Simulation summary

When NbSbO5 in C2/c is calculated with r2SCAN, the elastic constant C44 is 60.2 GPa, the elastic constant C55 is 163 GPa, the elastic constant C66 is 66.3 GPa, the elastic constant C15 is 165 GPa, the elastic constant C25 is -42.0 GPa and the elastic constant C35 is -8.5 GPa.

We ran r2SCAN on Ti2MnGe2 in P4/mbm and found that its elastic constant C11 is 222 GPa, its elastic constant C12 is 54.9 GPa, its elastic constant C13 is 87.7 GPa, its elastic constant C33 is 195 GPa, its elastic constant C44 is 108 GPa and its elastic constant C66 is 87.1 GPa.

When CoFeP2O7 in P1 is calculated with r2SCAN+U, the elastic constant C45 is -8.0 GPa, the elastic constant C46 is -7.2 GPa and the elastic constant C56 is -10.3 GPa.

We ran r2SCAN on BaMg11Zn in C2/m and found that its elastic constant C46 is 0.5 GPa.